Computed values

RhSi (rhodium silicide) (Pnma, orthorhombic), boron diffusing interstitially, B at the maximum of the energy profile for [100] diffusion, with 2 Rh and 2 Si as neighbors by r2SCAN => closest B-Rh contact 1.94 Å, closest B-Si contact 1.97 Å, shortest distance from B to any Si site of the undistorted host lattice 1.58 Å, B jump distance 2.37 Å